Computed values

At the RPBE-D3//r2SCAN+rVV10 level, HfCp(NMe2)3 adsorbed on bare α-MoO3(010) (adsorbed as the whole molecule, 0.77 per square nanometre) (remark: not checked against measurements; the gap nearly closes, so it's sensitive to the cell and method) shows an energy of adsorption, negative when adsorption is favorable of -1.07 eV.
At the r2SCAN+rVV10 level, tricarbonyl(2,3-dimethylbutadiene)ruthenium adsorbed on bare Mo(110) (adsorbed as the whole molecule, 0.89 per square nanometre) (remark: this method missed its lab check; at best metastable, as a reacted form is lower in r2SCAN+rVV10) shows an energy of adsorption, negative when adsorption is favorable of -5.60 eV.
At the RPA@PBEsol//r2SCAN+rVV10 level, SiCl4 adsorbed on bare TiN(100) (coverage 0.86 per nm², intact) (remark: not checked against measurements; at best metastable, as a reacted form is lower in r2SCAN+rVV10) shows an energy of adsorption, negative when adsorption is favorable of -1.71 eV.
At the ωB97M-V//r2SCAN+rVV10 level, Cl2 on bare tetragonal rutile TiO2(110) (adsorbed as the whole molecule, 0.87 per square nanometre) (remark: not checked against measurements; depends on the slab's thickness) shows an energy of adsorption, negative when adsorption is favorable of -0.59 eV.
At the rev-vdW-DF2//r2SCAN+rVV10 level, SiPh(OMe)3 adsorbed on amorphous SiO2 with 4.1 F per nm² (coverage 0.69 per nm², intact) (remark: not checked against measurements; one small patch, and a learned potential made the glass; the surface is metastable, as it has a lower form) shows an energy of adsorption, negative when adsorption is favorable of -0.73 eV.
According to HSE06-D3//r2SCAN+rVV10, HF adsorbate on Ge(110) with a complete Ge–H termination layer (adsorbed as the whole molecule, 0.74 per square nanometre) (remark: not checked against measurements) has an energy of adsorption, negative when adsorption is favorable of -0.14 eV.
At the r2SCAN+rVV10//rev-vdW-DF2 level, Si2H6 on the Si/Ti-terminated C54 TiSi2(131) surface (a < b < c setting) (remark: the same calculation in rev-vdW-DF2 missed its lab check) shows an Ead (negative = bound) of -1.76 eV and an energy of formation from SiH4(g) and H2(g) of -1.64 eV.
According to rev-vdW-DF2, SiI3N(CH3)2* on Si-terminated NbSi2(10-12) (remark: this method missed its lab check) has an Ead (negative = bound) of -1.09 eV and a formation energy, gas references CH4, NH3, SiH4, HI and H2 of -1.75 eV.
According to r2SCAN+rVV10, BCl3/fluorinated w-ZnO(10-10) (11.9 F nm⁻²) (adsorbed as the whole molecule, 0.75 per square nanometre) (remark: not checked against measurements; the surface is metastable, as it has a lower form; at best metastable, as a reacted form is lower in r2SCAN+rVV10; a bond of the surface opens) has an energy of adsorption, negative when adsorption is favorable of -1.12 eV.
According to optB88-vdW//rev-vdW-DF2, H2 adsorbed on Ru(0001) precovered with 7.9 H per nm² (1.02 nm² cell) (remark: the same calculation in rev-vdW-DF2 missed its lab check on clean surfaces) has an Ead (negative = bound) of -0.45 eV.
According to rev-vdW-DF2//r2SCAN+rVV10, atomic O adsorbed on GaAs(100)-(2×2), ending in As dimers with one H each (coverage 0.78 per nm²) (remark: not checked against measurements; at best metastable, as a reacted form is lower in r2SCAN+rVV10; a bond of the surface opens) has an energy of adsorption, negative when adsorption is favorable of -5.15 eV and an E_ads (vs. ½ O2) of -2.07 eV.
At the rev-vdW-DF2//r2SCAN+rVV10 level, Si2Cl6 adsorbed on Si(100)-(2×1) with one OH and one H per dimer, all OH on the same side of the row (adsorbed as the whole molecule, 0.85 per square nanometre) (remark: not checked against measurements) shows an energy of adsorption, negative when adsorption is favorable of -0.56 eV.
According to r2SCAN+rVV10, acetone adsorbed on bare RuAl(110) (adsorbed as the whole molecule, 1.00 per square nanometre) (remark: this method missed its lab check) has an energy of adsorption, negative when adsorption is favorable of -1.48 eV.
At the rev-vdW-DF2 level, adsorbed CH3NCCH2 on the Ru/Si-terminated (110) surface of CsCl-type RuSi (remark: this method missed its lab check) shows an Ead (negative = bound) of -1.86 eV and a reaction energy to form it from the gases CH4, NH3 and H2 of 3.24 eV.
According to HSE06-D3//r2SCAN+rVV10, adsorbed N2H4 on hydroxylated bixbyite-type Y2O3(111), 3.1 bridging OH/nm² (adsorbed as the whole molecule, 0.52 per square nanometre) (remark: not checked against measurements) has an energy of adsorption, negative when adsorption is favorable of -1.30 eV.
At the optB88-vdW//rev-vdW-DF2 level, SiO adsorbed on (112)-oriented, Si-terminated tetragonal MoSi2 after prior adsorption of 14.5 O atoms/nm² (lateral cell area: 1.24 nm²) (remark: the same calculation in rev-vdW-DF2 missed its lab check on clean surfaces; the surface itself rearranges; the layer rearranges into a higher form than its reference, and a lower one may exist; the layer has a lower arrangement that the search missed; may include a further rebuilding of the surface) shows an Ead (negative = bound) of -1.47 eV and a change in E_ads with respect to the pristine surface (positive = less strongly bound) of 0.85 eV.
According to ωB97M-V//r2SCAN+rVV10, atomic F adsorbed on hydroxylated monoclinic ZrO2(-111), with 4.5 bridging OH per nm² (coverage of 0.75 nm⁻²) (remark: not checked against measurements; a bond of the surface opens) has an energy of adsorption, negative when adsorption is favorable of -2.55 eV and an E_ads (vs. ½ F2) of -1.73 eV.
At the HSE06-D3//r2SCAN+rVV10 level, MeSO3H adsorbed on hydroxylated monoclinic HfO2(-111), with 2.3 terminal OH and 2.3 bridging OH per nm² (adsorbed as the whole molecule, 0.76 per square nanometre) (remark: not checked against measurements; at best metastable, as a reacted form is lower in r2SCAN+rVV10) shows an energy of adsorption, negative when adsorption is favorable of -1.50 eV.
According to RPBE//rev-vdW-DF2, Al(iPr-amd)I2* on the mixed Al/Co termination of CoAl(110) (iPr-amd: N,N'-diisopropylacetamidinate) (remark: the same calculation in rev-vdW-DF2 missed its lab check; an adsorbate has partly split) has an Ead (negative = bound) of -1.48 eV and an energy of formation from Al(s), CH4(g), NH3(g), HI(g) and H2(g) of 3.71 eV.
At the RPBE-D3//r2SCAN+rVV10 level, CO2 on clean amorphous InGaZnO4 (adsorbed as the whole molecule, 0.86 per square nanometre) (remark: not checked against measurements; one small patch, and a learned potential made the glass; a bond of the surface opens) shows an energy of adsorption, negative when adsorption is favorable of -0.50 eV.
At the r2SCAN+rVV10 level, Hf(NEt2)4 adsorbed on bare Cu2O(111) (coverage 0.81 per nm², intact) (remark: not checked against measurements) shows an energy of adsorption, negative when adsorption is favorable of -3.28 eV.
According to vdW-DF2, H2O adsorbed on bare NiAl(110) (coverage 1.08 per nm², intact) (remark: the same calculation in r2SCAN+rVV10 missed its lab check) has an energy of adsorption, negative when adsorption is favorable of -0.37 eV.
According to r2SCAN+rVV10, GaEt3 adsorbed on bare Pt(111) (adsorbed as the whole molecule, 0.94 per square nanometre) (remark: this method missed its lab check; at best metastable, as a reacted form is lower in r2SCAN+rVV10) has an energy of adsorption, negative when adsorption is favorable of -1.52 eV.
According to rev-vdW-DF2, NH2 on the bare copper (111) surface (adsorbed as the whole molecule, 1.14 per square nanometre) (remark: the same calculation in r2SCAN+rVV10 missed its lab check) has an energy of adsorption, negative when adsorption is favorable of -2.53 eV.
At the r2SCAN+rVV10 level, SiH4 on clean GaP(110) (adsorbed as the whole molecule, 0.80 per square nanometre) (remark: this method missed its lab check) shows an energy of adsorption, negative when adsorption is favorable of -0.39 eV.
At the rev-vdW-DF2 level, AlH(CH3)F adsorbed on Al-terminated Al3Ta(110) (remark: this method missed its lab check) shows an Ead (negative = bound) of -2.02 eV and a formation energy w.r.t. Al(s) + CH4(g) + HF(g) + H2(g) of -2.30 eV.
At the RPA+rSE@PBEsol//r2SCAN+rVV10 level, NH3/4H-SiC(11-20) (bare) (adsorbed as the whole molecule, 0.93 per square nanometre) (remark: this method missed its lab check) shows an energy of adsorption, negative when adsorption is favorable of -2.22 eV.
According to r2SCAN+rVV10, MoO2Cl2 adsorbed on bare In0.5Ga0.5As(110) (coverage 0.69 per nm², intact) (remark: this method missed its lab check; the alloy is an ordered stand-in) has an energy of adsorption, negative when adsorption is favorable of -1.54 eV.
At the ωB97M-V//r2SCAN+rVV10 level, (3-aminopropyl)triethoxysilane adsorbed on hydroxylated α-Al2O3(0001), with 15.3 bridging OH per nm² (adsorbed as the whole molecule, 0.73 per square nanometre) (remark: not checked against measurements) shows an energy of adsorption, negative when adsorption is favorable of -1.48 eV.
According to ωB97M-V//r2SCAN+rVV10, AlMe3 adsorbed on hydroxylated bixbyite In2O3(111), with 3.4 bridging OH per nm² (coverage 0.56 per nm², intact) (remark: not checked against measurements; counts from the monomer, though the vapour can be largely dimers; at best metastable, as a reacted form is lower in r2SCAN+rVV10) has an energy of adsorption, negative when adsorption is favorable of -2.20 eV.
At the rev-vdW-DF2 level, Al(N(CH3)2)F2 fragment on the aluminum/Rh-terminated RhAl(110) surface (remark: this method missed its lab check) shows an Ead (negative = bound) of -2.42 eV and an energy of formation from Al(s), CH4(g), NH3(g), HF(g) and H2(g) of -3.41 eV.
According to ωB97M-V//r2SCAN+rVV10, adsorbed HF on β-Ga2O3(010) after fluorination to 2.9 terminal plus 8.7 bridging F per nm² (adsorbed as the whole molecule, 0.73 per square nanometre) (remark: not checked against measurements; the surface is metastable, as it has a lower form) has an energy of adsorption, negative when adsorption is favorable of -1.22 eV.